Computed values

Q: What does MACE-MPA-0 (machine-learned potential) give for Al2AsSb (R3m, No. 160) ((0001) biaxial strain, ε = -1.5%)?
A: The minimum optical phonon frequency ω_min at the Γ point (imaginary modes negative) is 61.44 cm⁻¹.

Q: What does DFT (PBEsol) give for HfWN2 (P3m1)?
A: The minimum optical phonon frequency ω_min at the Γ point (imaginary modes negative) is 78.29 cm⁻¹.

Task: estimate the r2SCAN meta-GGA result for Al5P3As2 (I-4m2, No. 119) ((110) biaxial strain, ε = -1.5%).
Answer: minimum optical phonon frequency ω_min at the Γ point (imaginary modes negative) 88.20 cm⁻¹, ε∞ (isotropic average) 7.645 and static refractive index n(0) averaged over directions 2.765

Task: estimate the GFN1-xTB (tight binding) result for HfSi5C6 (P3m1, No. 156).
Answer: minimum optical phonon frequency ω_min at the Γ point (imaginary modes negative) 46.31 cm⁻¹

Q: What does DFT (PBEsol) give for cinnabar mercury telluride (P3_121, No. 152) (lattice fixed to that of CdTe)?
A: The minimum optical phonon frequency ω_min at the Γ point (imaginary modes negative) is 18.73 cm⁻¹.

Task: estimate the CHGNet 0.3.0 (machine-learned potential) result for MoW (Cmmm, No. 65) ((100) biaxial strain, ε = +2.4%).
Answer: minimum optical phonon frequency ω_min at the Γ point (imaginary modes negative) 73.34 cm⁻¹

Q: What does MACE-MPA-0 (machine-learned potential) give for MgGeO2 (Amm2, No. 38)?
A: The minimum optical phonon frequency ω_min at the Γ point (imaginary modes negative) is -230.1 cm⁻¹.

Q: What does DFT (PBEsol) give for hexagonal Li3P (P63/mmc) (+1% biaxial strain in the (11-20) plane, other dimensions held)?
A: The minimum optical phonon frequency ω_min at the Γ point (imaginary modes negative) is 125.5 cm⁻¹.

Task: estimate the r2SCAN meta-GGA result for InScN2 (Pmn2_1, No. 31) (+2.4% strain along the [001] axis, no transverse cell relaxation).
Answer: minimum optical phonon frequency ω_min at the Γ point (imaginary modes negative) 97.98 cm⁻¹, ε∞ (isotropic average) 6.427 and static refractive index n(0) averaged over directions 2.535

Q: What does DFT (PBEsol) give for MoSi3C4 (P3m1, No. 156)?
A: The minimum optical phonon frequency ω_min at the Γ point (imaginary modes negative) is 74.50 cm⁻¹.

Q: What does PET-OMAD-S (machine-learned potential) give for GaIn2Sc3N6 (P3m1, No. 156)?
A: The minimum optical phonon frequency ω_min at the Γ point (imaginary modes negative) is 74.52 cm⁻¹.

Q: What does DFT (PBEsol) give for MgBaAg2P2O8 (P-3m1, No. 164)?
A: The minimum optical phonon frequency ω_min at the Γ point (imaginary modes negative) is -171.0 cm⁻¹, the ε∞ (isotropic average) is 3.621, the static refractive index n(0) averaged over directions is 1.903 and the signed birefringence (nε − nω) is -0.002.

Q: What does PET-OMat-S (machine-learned potential) give for ZrSi3CGe3 (R3m, No. 160)?
A: The minimum optical phonon frequency ω_min at the Γ point (imaginary modes negative) is -58.08 cm⁻¹.

Task: estimate the SevenNet-l3i5 (machine-learned potential) result for NiPtTi2Si2 (Pmn2_1, No. 31).
Answer: minimum optical phonon frequency ω_min at the Γ point (imaginary modes negative) 88.36 cm⁻¹

Q: What does DFT (PBEsol) give for Sn3Si3N8 (P-6, No. 174)?
A: The minimum optical phonon frequency ω_min at the Γ point (imaginary modes negative) is -125.8 cm⁻¹, the ε∞ (isotropic average) is 5.449 and the static refractive index n(0) averaged over directions is 2.334.

Task: estimate the DFT (PBE) result for Bi2AlGa (P-4m2, No. 115).
Answer: minimum optical phonon frequency ω_min at the Γ point (imaginary modes negative) 34.67 cm⁻¹

Task: estimate the GFN1-xTB (tight binding) result for wurtzite SiGe (P63mc) (+2.4% uniaxial strain along [11-20]).
Answer: minimum optical phonon frequency ω_min at the Γ point (imaginary modes negative) 62.56 cm⁻¹

Task: estimate the DFT (PBEsol) result for FeSi-type osmium monosilicide (P2_13, No. 198).
Answer: minimum optical phonon frequency ω_min at the Γ point (imaginary modes negative) 119.6 cm⁻¹

When unstrained C (diamond, Fd-3m) is measured, the electronic permittivity is 5.7 (square of refractive index) and the refractive index is 2.417 (visible light).
Q: What does r²SCAN+D3(BJ) give for C (Fd-3m) (-1.5% uniaxial strain along [110], other dimensions held)?
A: The minimum optical phonon frequency ω_min at the Γ point (imaginary modes negative) is 1332 cm⁻¹, the ε∞ (isotropic average) is 5.748 and the static refractive index n(0) averaged over directions is 2.398.

Q: What does rVV10 give for MoWSTe3 (P3m1, No. 156) (-1.2% axial strain in the [1-100] direction)?
A: The minimum optical phonon frequency ω_min at the Γ point (imaginary modes negative) is 23.17 cm⁻¹.

Q: What does PET-OMat-S (machine-learned potential) give for Cu2PI (R-3m)?
A: The minimum optical phonon frequency ω_min at the Γ point (imaginary modes negative) is -35.29 cm⁻¹.

Q: What does PET-OMAD-S (machine-learned potential) give for L12 AuPd3 (+2% biaxial (110) strain at constant perpendicular cell length)?
A: The minimum optical phonon frequency ω_min at the Γ point (imaginary modes negative) is 116.1 cm⁻¹.

Task: estimate the DFT (PBEsol) result for TaZrCaKO6 (F-43m, No. 216).
Answer: minimum optical phonon frequency ω_min at the Γ point (imaginary modes negative) -180.1 cm⁻¹, ε∞ (isotropic average) 4.912, static refractive index n(0) averaged over directions 2.216 and signed birefringence (nε − nω) 0.000

Task: estimate the SevenNet-l3i5 (machine-learned potential) result for Sr2RuSnO6 (C2/m).
Answer: minimum optical phonon frequency ω_min at the Γ point (imaginary modes negative) 77.31 cm⁻¹

Task: estimate the DFT (PBE) result for CdZnSSe (P3m1).
Answer: minimum optical phonon frequency ω_min at the Γ point (imaginary modes negative) 45.14 cm⁻¹

Task: estimate the SevenNet-0 (machine-learned potential) result for GeBi2SeTe3 (Imm2, No. 44).
Answer: minimum optical phonon frequency ω_min at the Γ point (imaginary modes negative) -60.86 cm⁻¹

Q: What does r2SCAN meta-GGA give for MgK2H4 (I4/mmm, No. 139)?
A: The minimum optical phonon frequency ω_min at the Γ point (imaginary modes negative) is 114.0 cm⁻¹, the ε∞ (isotropic average) is 2.961, the static refractive index n(0) averaged over directions is 1.721 and the signed birefringence (nε − nω) is -0.025.

Task: estimate the BLYP result for hexagonal vanadium diboride ((0001) biaxial strain, ε = -2%).
Answer: minimum optical phonon frequency ω_min at the Γ point (imaginary modes negative) 433.2 cm⁻¹

Task: estimate the SevenNet-0+D3(BJ) (machine-learned potential) result for NaLi3H4 (Pmmm).
Answer: minimum optical phonon frequency ω_min at the Γ point (imaginary modes negative) 169.3 cm⁻¹

Q: What does DFT (PBE) give for KNbH3 (Pm-3m) (-2% biaxial strain in the (111) plane)?
A: The minimum optical phonon frequency ω_min at the Γ point (imaginary modes negative) is 171.7 cm⁻¹.

Task: estimate the SevenNet-l3i5 (machine-learned potential) result for SnSi5 (Cmc2_1, No. 36).
Answer: minimum optical phonon frequency ω_min at the Γ point (imaginary modes negative) 41.46 cm⁻¹

Q: What does MACE-MPA-0 (machine-learned potential) give for Mg6SeTe5 (Cmmm) (+1.6% biaxial strain in the (001) plane)?
A: The minimum optical phonon frequency ω_min at the Γ point (imaginary modes negative) is -104.4 cm⁻¹.